First-principles data

Q: What does GGA-PBEsol give for a tetragonal CoGa3(100) slab in #136 (15.5 Å slab)?
A: The mean nearest-neighbor separation is 2.351 Å, the film thickness (nucleus to nucleus) is 14.25 Å and the shortest interatomic distance is 2.293 Å.